First-principles data

monoclinic P21/c phase of ZrO₂ with 1.56% uncompensated vacancies on the O sublattice, in-plane lattice fixed to that of the (001)-oriented polar phase under -2% biaxial strain, own lowest-energy orientation, Zr₃₂O₆₃ supercell by r2SCAN+rVV10 => mass per unit volume 6.006 g/cm³, effective phonon frequency of the polar modes 371 cm⁻¹
AlCTi₂ (P6₃/mmc), interstitial hydrogen atom, energetically preferred site, H with 1 Al and 3 Ti neighbors by r2SCAN meta-GGA => smallest ħω of the three localized H modes in a rigid host lattice 148 meV, intermediate ħω of the three localized H modes in a rigid host lattice 148 meV, energy of the highest of the three local vibrational modes of H in a frozen host lattice 182 meV
amorphous phase of In-Ga-Zn-O with 2:2:1 cation stoichiometry, O atom (bonded to 2 Ga and 1 Zn; 2.65 Å from the defect) at interstitial H (charge -1; as a hydroxyl; nearest metals Ga at 2.6 Å, In at 2.6 Å, Ga at 2.6 Å, In at 2.7 Å and Ga at 3.1 Å) by HSE06 on r2SCAN geometries (remark: such values missed their lab check; a learned potential made the glass; it may ionize in a larger cell; metals trap two of the electrons, and in HSE06 such forms are almost never as stable as charge +1) => ¹⁷O quadrupolar coupling constant C_Q 5.36 MHz
dissociative electron ionisation of an isolated TiF₄(PH₃) molecule into TiF₄⁺, neutral PH₃ and 2 outgoing electrons by PBE0-D3(BJ)//ωB97X-D3(BJ) (remark: not checked against measurements) => minimum energy thermochemically required for the reaction at 0 K 14.53 eV
loss of one Cl atom from adsorbed CH₃Cl to the Al/Ir-terminated IrAl(110) surface, leaving CH₃* and Cl* by harmonic transition-state theory on r2SCAN+rVV10//rev-vdW-DF2 (remark: the same calculation in rev-vdW-DF2 missed its lab check on barriers) => log10(k_f/s⁻¹) at 200 °C 5.3, log10(k_f/s⁻¹) at 300 °C 6.8, log10(k_f/s⁻¹) at 400 °C 7.9, log10 of the site-normalized backward rate constant in s⁻¹ at unit coverages, 300 °C -3.2, log10 of the reactive uptake coefficient per gas-surface collision at T = 300 °C -3.8
butanal adsorbed on amorphous HfO2 with 6.7 OH per nm², associative (non-dissociative) adsorption at 0.84 nm⁻² by r2SCAN+rVV10 (remark: one small patch, and a learned potential made the glass; a bond of the surface opens) => Bader net charge on the adsorbed molecule or its fragments -0.14 e, adsorption-induced vacuum level shift -0.05 eV
ionizing collision of an electron with a free InF₂I molecule producing InF₂ + I⁺ + 2e by PBE0-D3(BJ)//ωB97X-D3(BJ) (remark: not checked against measurements) => minimum energy thermochemically required for the reaction at 0 K 12.93 eV
amorphous InGaZnO4 (cooled at 3 K/ps), In atom (bonded to 5 O and 1 H; to 5 O without the defect; 1.95 Å from the defect) at interstitial H (charge -1; as H on metal; nearest metals Zn at 1.7 Å, In at 2.0 Å, Ga at 2.4 Å, Zn at 3.0 Å and Ga at 3.1 Å) by r2SCAN meta-GGA (remark: not checked against measurements; a learned potential made the glass; usually not the lowest form at this charge; without the cell's charged background, about 0.2 eV higher per unit of positive charge; with the core hole its sign may differ) => initial-state chemical shift of the In 1s binding energy from its mean in the defect-free film 0.24 eV, initial-state In 1s core-level binding energy shift relative to the same atom in the defect-free structure -0.04 eV